Computed values

## CsLiCu₂Br₄ (I222, #23)
HISS+SOC results
electron effective mass m*: 0.48 m_e

## Mn₄Co₈ZnIn₃ (Pm3̄m, #221)
r2SCAN results
remark: doubtful
cell volume per atom: 13.1 A^3/atom

## CaPdBN (P4/nmm, #129), (100)-oriented surface, 13.1 Å film
r²SCAN+SOC results
VBM depth below vacuum: 3.24 eV

## MnPtAl (P63/mmc), (11-20) surface, 6.4 Å film
PBEsol results
⟨d_NN⟩: 2.530 angstrom
vertical distance between the film's topmost and bottommost nuclei: 4.535 angstrom
minimum distance between any two atoms: 2.416 angstrom

## Ta₂NbMoB₄ (Amm2, #38), neutral interstitial H atom (Hᵢ), 24-atom cell, from the pure elements
HSE06 results
remark: doubtful: it includes the strain energy of another functional's geometry
ΔE_f: 0.89 eV

## Ba₂V₂Ni₂As₃P (C2, #5)
SOGGA results
remark: doubtful: it includes the strain energy of another functional's geometry
mixing energy relative to BaVNiP₂ and BaVNiAs₂ in the I4̄m2 structure: 1.283 meV atom⁻¹

## HfNiGe (F4̄3m, #216), (110)-oriented surface, 8.2 Å film
HSE03 results
remark: doubtful: it includes the strain energy of another functional's geometry
specific surface energy: 2.36 J m⁻²

## BiSbOS2 (Cmme), As substituting for S (4-fold site), 1 in 12
LDA results
remark: doubtful: it includes the strain energy of another functional's geometry
energy of substitution: 1.16 eV

## Ta₄GaTe₂Se₂S₄ (Imm2, #44)
HSE06 results
density of states within about 0.4 eV of the Fermi energy: 0.220 states/eV per atom

## RhNiSi4 (R-3m)
PET-OMat-S (machine-learned potential) results
remark: without LO-TO splitting
ω_max(Γ): 373 1/cm

## RuNi₄Ag₃ (P1, #1)
PET-OMat-S (machine-learned potential) results
cell volume per atom: 13.8 A^3/atom

## IrRh₃, slab model of the (111) surface, about 11 Å thick, with Co for the outermost Ir
HSE06 results
remark: doubtful
workfunction: 4.74 eV

## KRbU₂O₆ (Fm3̄m, #225), neutral Rb monovacancy (VRb), 40-atom cell, from the pure elements
r2SCAN results
ΔE_f: 3.08 eV

## Sc₂Mn₃Al (R3̄m, #166), substitutional Lu on the Sc site (LuSc), 1 in 8
r²SCAN+SOC results
density of states within about 0.4 eV of the Fermi energy: 0.847 states/eV per atom

## MgNi₂In (P4/mmm, #123)
BEEF-vdW results
density of states within about 0.4 eV of the Fermi energy: 0.573 states/eV per atom

## Ba2MnO3 (C2/c), Rb substituting for Ba (site 2 of 2), 1 in 8
PBEsol results
remark: not the ground state
M_tot per cell: 19 μ_B
largest local spin magnetic moment μ_spin: 3.682 μ_B

## CrB-type NbB (Cmcm), (100) surface, 6.6 Å film
r2SCAN results
density of states within about 0.2 eV of the Fermi energy: 0.640 states/eV per atom

## CaZr₃N₄ (P6₃/mmc, #194), substitutional Ti on the Zr site (TiZr) (site 2 of 2), 1 in 18
HSE06 results
energy of substitution: 0.55 eV

## Hf₅TiC₂N₄ (C2/m, #12), substitutional Zr on the Hf site (ZrHf) (site 2 of 3), 20% Zr
PBEsol results
density of states within about 0.4 eV of the Fermi energy: 0.281 states/eV per atom

## La₆Sn₂NO (Fm3̄m, #225), substitutional P on the N site (PN), 1 in 4
r2SCAN results
remark: doubtful
energy of substitution: 1.50 eV

## La₂Cu₃Al (P6₃/mmc, #194), neutral La-on-Al antisite defect (LaAl), 36-atom cell
HSE12s results
density of states within about 0.4 eV of the Fermi energy: 0.510 states/eV per atom

## Zn₂In₃AlO₈ (R3̄m, #166), neutral Zn monovacancy (VZn), 28-atom cell
HSE06 results
calculated widest band gap in the vicinity of the Fermi level: 1.619 eV
calculated ε(lowest unoccupied) − ε(highest occupied): 1.619 eV
M_tot per cell: 2 μ_B
largest local spin magnetic moment μ_spin: 0.628 μ_B

## SrLa₃Ag₂Zn₂ (Cm, #8)
PET-MAD-S 1.6 (machine-learned potential) results
remark: doubtful: the cell and its end members may not have kept one structure
mixing energy relative to Sr₂AgZn and La₂AgZn in the Amm2 structure: 4.583 meV atom⁻¹

## CrIr2Rh (Ama2), (100) surface, 8.5 Å film
r²SCAN+rVV10 results
remark: doubtful
density of states within about 0.2 eV of the Fermi energy: 1.031 states/eV per atom
spin polarization near E_F: 25.39 %
largest local spin magnetic moment μ_spin: 3.213 μ_B